Computed values

formula; space group; functional; remark; ΔE_mix vs. C2 CdBi2Te2Se2 and C2 CdGa2Te2Se2 [meV atom⁻¹]
BiCdGaSe2Te2; C2; SevenNet-l3i5 (machine-learned potential); doubtful: the cell and its end members may not have kept one structure; 100.2